Simulation summary

spin-polarised G₀W₀@HSE06 predicts that Mg4Mn2GeO8 in #139 (start: HSE06) has an E(lowest unoccupied d) − E_CBM (G₀W₀/HSE06) of 2.52 eV.
r2SCAN+rVV10 predicts that CdV2SBr4 in P-3m1 has a volume per atom of 24 Å^3/atom.
the learned potential PET-MAD, at its own relaxed structure and not DFT's gives HfTi2Ta6P in #63 a MLFF-relaxed volume of 17.45 Å^3/atom, a formation energy E_f from a purely MLIP-based relaxation of -0.362 eV/atom and a MLIP hull distance at the MLIP-optimized geometry of 6 meV per atom.
r2SCAN+rVV10 gives FeAlO3(OH) in #12 a D_calc of 4.32 g cm⁻³ and an atomisation energy per atom of 5.22 eV/atom.
r2SCAN+rVV10 predicts that K2MgHgCl6 in #225 has a theoretical bandgap of 2.5 eV.
GGA-PBE predicts that Cs2Zn3As3 in #189 has a D_calc of 4.04 g cm⁻³, an energy relative to competing phases of 94 meV per atom, an atomisation energy per atom of 2.00 eV/atom and a total density of states (TDOS) at EF of 0.56 per eV per atom.
r2SCAN+rVV10 gives Rb2NaGaP2 in #72 a K0 of 27 GPa.
DD-r2SCANH predicts that BeCN2 in Cm has a theoretical bandgap of 5.7 eV.
r²SCAN predicts that GdCu2Si2 in #139 has a modulus of elasticity in shear of 80.3 GPa and an E of 198 GPa.
r²SCAN predicts that LaYMn6Si5 in #107 has a magnetization M of 0.0 Bohr magnetons per atom.
r²SCAN gives ThSnTe in #129 a modulus of elasticity in shear of 44 GPa and an E of 110 GPa.
r²SCAN gives CoRuF6 in #148 a magnetization M of 0.0 Bohr magnetons per atom.
r2SCAN+rVV10 predicts that CsInBr3 in P-3m1 has a volume per atom of 42 Å^3/atom.
r²SCAN gives Pb5CuF12 in #35 a volume per atom of 17 Å^3/atom.
DFT-LDA gives K4TeI2 in #91 (compare: mixture) a V_LDA of 50.05 Å^3/atom and a formation energy in the local density approximation of -1.191 eV/atom.
r²SCAN predicts that SrMnO3 in #194 has a volume per atom of 12 Å^3/atom.
r²SCAN predicts that CsSbBr6 in F-43m has a magnetization M of 0.0 Bohr magnetons per atom.
HSE gives Cs2LiLaAs2 in #72 a theoretical bandgap of 1.7 eV.
DD-r2SCANH with spin-orbit coupling gives RaBa2Br6 in #139 a theoretical bandgap of 7.1 eV.
r²SCAN gives Ca5Bi3Br in P63/mcm a magnetization M of 0.0 Bohr magnetons per atom.
r²SCAN predicts that Th3O4NH in I-4m2 has a ΔHf of -3.3 eV/atom.
r2SCAN+rVV10 gives CaBi2Te4 in #166 an energy relative to competing phases of 26 meV per atom.
r2SCAN+rVV10 predicts that PbLuO2Br in #63 has a D_calc of 8.56 g cm⁻³, an energy relative to competing phases of 184 meV per atom and an atomisation energy per atom of 5.35 eV/atom.
r²SCAN gives MgNbO3 in #2 a ΔHf of -2.9 eV/atom.